Calculated properties

At the DFT (PBEsol) level, monoclinic Au7CdInGa2 (No. 5) (remark: doubtful: the cell and its end members may not have kept one structure) shows an energy of mixing from Au7In2Ga2 and Au7Cd2Ga2 in the C2/m structure of 2.046 meV/atom.